DFT results

## the gas-phase dissociative electron attachment e⁻ + CH2NH2 → NH2 + CH2⁻, parent molecule: aminomethyl radical
CCSD(T)//ωB97X-D3(BJ) results
remark: not checked against measurements
0 K thermochemical limit for the reaction: 3.65 eV

## the gas-phase dissociative electron attachment e⁻ + Sn(acac)2 → Sn(acac) + acac⁻, acac: acetylacetonato
ωB97M-V//ωB97X-D3(BJ) results
remark: not checked against measurements
0 K thermochemical limit for the reaction: 0.92 eV

## gas-phase electron-impact dissociative ionization P(O)H + e⁻ → O⁺ + PH + 2e⁻
B2GP-PLYP-D3(BJ)//ωB97X-D3(BJ) results
remark: not checked against measurements
0 K thermochemical limit for the reaction: 19.38 eV

## gas-phase dissociative electron attachment e⁻ + CH2NHMe → CH2=NH + CH3⁻, parent molecule: methylaminomethyl radical
r2SCAN-D4//ωB97X-D3(BJ) results
remark: not checked against measurements
0 K thermochemical limit for the reaction: 1.03 eV

## gas-phase dissociative ionization e⁻ + PMe2(OtBu) → PMe(OtBu)⁺ + CH3 + 2 e⁻
r2SCAN-D4//ωB97X-D3(BJ) results
remark: not checked against measurements
0 K thermochemical limit for the reaction: 9.59 eV

## gas-phase ion-pair formation e⁻ + SnCl3(NEtMe) → SnCl3⁻ + NEtMe⁺ (rearranged) + e⁻
B2GP-PLYP-D3(BJ)//ωB97X-D3(BJ) results
remark: not checked against measurements
0 K thermochemical limit for the reaction: 3.59 eV

## gas-phase electron-impact dissociative ionization Ta(SiCl$_{3}$)Cl$_{4}$ + e⁻ → Cl⁺ + Ta(SiCl$_{3}$)Cl$_{3}$ + 2e⁻
B2GP-PLYP-D3(BJ)//ωB97X-D3(BJ) results
remark: not checked against measurements
0 K thermochemical limit for the reaction: 16.78 eV

## the gas-phase dissociative ionization e⁻ + InMe3(OMe2) → InMe3 + Me2O⁺ + 2 e⁻
PBE0-D3(BJ)//ωB97X-D3(BJ) results
remark: not checked against measurements
0 K thermochemical limit for the reaction: 10.06 eV

## the gas-phase dissociative ionization e⁻ + ZnCl2(CO) → ZnCl2⁺ + CO + 2 e⁻
ωB97M-V//ωB97X-D3(BJ) results
remark: not checked against measurements
0 K thermochemical limit for the reaction: 11.88 eV

## gas-phase dissociative electron attachment e⁻ + AlBr3(OMe2) → AlBr3⁻ + Me2O
r2SCAN-D4//ωB97X-D3(BJ) results
remark: not checked against measurements
0 K thermochemical limit for the reaction: -0.34 eV

## gas-phase dissociative electron attachment e⁻ + SnMeF2 → SnF2⁻ + CH3
ωB97M-V//ωB97X-D3(BJ) results
remark: not checked against measurements
0 K thermochemical limit for the reaction: -0.31 eV

## gas-phase dissociative electron attachment e⁻ + AsMe2(iPr) → AsMe(iPr) + CH3⁻
ωB97M-V//ωB97X-D3(BJ) results
remark: not checked against measurements
0 K thermochemical limit for the reaction: 2.73 eV

## the gas-phase ion-pair formation e⁻ + InMe2(nBu) → InMe2⁻ + nBu⁺ (rearranged) + e⁻
PBE0-D3(BJ)//ωB97X-D3(BJ) results
remark: not checked against measurements
0 K thermochemical limit for the reaction: 8.30 eV

## gas-phase dissociative electron attachment e⁻ + Ru(CO)4(NMe3) → Ru(CO)4⁻ + NMe3
r2SCAN-D4//ωB97X-D3(BJ) results
remark: not checked against measurements
0 K thermochemical limit for the reaction: -1.02 eV

## gas-phase dissociative electron attachment e⁻ + Ge(OH)(acac) → Ge(OH) + acac⁻, acac: acetylacetonato
B2GP-PLYP-D3(BJ)//ωB97X-D3(BJ) results
remark: not checked against measurements
0 K thermochemical limit for the reaction: 1.40 eV

## the gas-phase dissociative ionization e⁻ + PdCl2 → PdCl + Cl⁺ + 2 e⁻
ωB97M-V//ωB97X-D3(BJ) results
remark: not checked against measurements
0 K thermochemical limit for the reaction: 15.06 eV

## gas-phase electron-impact dissociative ionization GaCl$_{2}$(OCH$_{2}$CF$_{3}$) + e⁻ → Cl⁺ + GaCl(OCH$_{2}$CF$_{3}$) + 2e⁻
B2GP-PLYP-D3(BJ)//ωB97X-D3(BJ) results
remark: not checked against measurements
0 K thermochemical limit for the reaction: 17.07 eV

## the gas-phase dissociative electron attachment e⁻ + AlCl(NMe2) → AlCl + NMe2⁻
PBE0-D3(BJ)//ωB97X-D3(BJ) results
remark: not checked against measurements
0 K thermochemical limit for the reaction: 1.52 eV

## gas-phase dissociative electron attachment e⁻ + ReO2(OMe) → ReO(OMe)⁻ + O
PBE0-D3(BJ)//ωB97X-D3(BJ) results
remark: not checked against measurements
0 K thermochemical limit for the reaction: 5.26 eV

## the gas-phase dissociative electron attachment e⁻ + CoCl2(OH) → CoCl2⁻ + OH
r2SCAN-D4//ωB97X-D3(BJ) results
remark: not checked against measurements
0 K thermochemical limit for the reaction: -0.01 eV

## gas-phase dissociative ionization e⁻ + ZnPh2 → ZnPh + Ph⁺ + 2 e⁻
ωB97M-V//ωB97X-D3(BJ) results
remark: not checked against measurements
0 K thermochemical limit for the reaction: 11.66 eV

## gas-phase dissociative ionization e⁻ + InMe(nBu) → In(nBu)⁺ + CH3 + 2 e⁻
ωB97M-V//ωB97X-D3(BJ) results
remark: not checked against measurements
0 K thermochemical limit for the reaction: 8.04 eV

## AlHI⁻ formation by electron attachment to gas-phase AlH$_{2}$I with loss of a neutral hydrogen atom
ωB97M-V//ωB97X-D3(BJ) results
remark: not checked against measurements
0 K thermochemical limit for the reaction: 1.59 eV

## the gas-phase dissociative ionization e⁻ + SiHF2Br → SiF2Br + H⁺ + 2 e⁻
CCSD(T)//ωB97X-D3(BJ) results
remark: not checked against measurements
0 K thermochemical limit for the reaction: 17.70 eV